First-principles data

ordered In0.5Al0.5Te [I4/mcm, No. 140], neutral In vacancy (V_In), μ_In at the In-rich limit
functional: r2SCAN+rVV10
formation enthalpy: 0.20 eV

Ni2SnSe3 [P-3m1]
functional: DFT-LDA
E_f: -0.36 eV per atom

Ca2Ge7O16 [P-4b2], (111) surface
functional: r2SCAN meta-GGA
surface formation energy: 1.28 J m⁻²

ZrMn6GaSi5 [P-6m2, No. 187]
functional: r2SCAN meta-GGA
compression modulus: 163 GPa